With DFT-LDA, we obtain for ZrNb2MoN4 [P3m1] (remark: doubtful: it includes the strain energy of another functional's geometry) an energy of formation of -1.6 eV per atom.

With r2SCAN meta-GGA, we obtain for a (0001) film of Au3Cu (about 12 Å thick ({0001} on the underlying hexagonal axes), with Zn for the outermost Au) (remark: doubtful) a density of states within about 0.2 eV of the Fermi level of 0.314 states/eV per atom.

Calculations on orthorhombic Rb2Co2NiS4(110) [Fmmm] (7.3 Å thick) with HSE06 hybrid DFT yield an electron affinity of 3.1 eV.

Calculations on Au substituting for Zn (site 2 of 2) in MgSnZn2O4 [Cm] (1 in 8) with DFT-LDA (remark: doubtful: it includes the strain energy of another functional's geometry) yield a substitution energy of 3.7 eV.

With DFT-LDA, we obtain for LaAlGe [P63/mmc] a density of states within about 0.4 eV of the Fermi level of 0.441 states/eV per atom.

With MS0, we obtain for rhombohedral Fe6MnCo2 [R-3] a net moment of 2.1 μB per atom.

Calculations on trigonal YAlSi2(10-11) [P-3m1] (6.7 Å thick) with r2SCAN+SOC yield a density of states within about 0.2 eV of the Fermi level of 0.555 states/eV per atom.

Calculations on a 2D slab of monoclinic Ge3S2I2 [C2/m] (thickness of 2 layers) with GAM yield a calculated smallest direct gap of 1.357 eV.